Calculated properties

At the DFT (LDA) level, the (110) surface of TiRu2Al (space group P4/mmm) (8.5 Å film) shows an electronic DOS in a window of about ±0.2 eV centered on the Fermi energy of 0.685 states/eV per atom.
According to DFT (PBEsol), MoCo5(10-10) (space group P-62m) (11.3 Å slab) has an electronic DOS in a window of about ±0.2 eV centered on the Fermi energy of 1.308 states/eV per atom, a spin polarization P close to the Fermi level of -34.40 % and a maximum site-projected spin moment of 1.508 μ_B.
According to hybrid DFT (HSE06), Pt5Ag4(100) (space group I4/mmm) (8.5 Å slab) has an electronic DOS in a window of about ±0.2 eV centered on the Fermi energy of 0.489 states/eV per atom.
According to DFT (LDA), a (10-10) surface slab of Ni2InGa2 (~11 Å thick, indexed on the ordered crystal's axes, outermost Ga replaced by Pb) has an electronic DOS in a window of about ±0.2 eV centered on the Fermi energy of 0.548 states/eV per atom.
According to DFT (PBEsol), FeCoAl2(110) (space group Fm-3m) (8.0 Å slab) has an electronic DOS in a window of about ±0.2 eV centered on the Fermi energy of 1.060 states/eV per atom, a spin polarization P close to the Fermi level of -47.21 % and a maximum site-projected spin moment of 2.068 μ_B.
At the DFT (PBEsol) level, the (100) surface of CrFe5Ni6 (space group C2/m) (12.1 Å film) (remark: doubtful) shows an electronic DOS in a window of about ±0.2 eV centered on the Fermi energy of 0.944 states/eV per atom, a spin polarization P close to the Fermi level of -30.65 % and a maximum site-projected spin moment of 2.706 μ_B.
At the DFT (PBEsol) level, V8Cr (space group I4/mmm) shows an electronic DOS in a window of about ±0.2 eV centered on the Fermi energy of 1.559 states/eV per atom, a VRH shear modulus G of 38.43 GPa, a VRH Young's modulus of 108.5 GPa, an elastic stiffness c11 of 318.8 GPa, an elastic stiffness c12 of 148.9 GPa and an elastic stiffness c13 of 146.7 GPa.
According to WC, the (0001) surface of Pt2Au (space group P-3m1) (20.9 Å film) has an electronic DOS in a window of about ±0.2 eV centered on the Fermi energy of 1.198 states/eV per atom.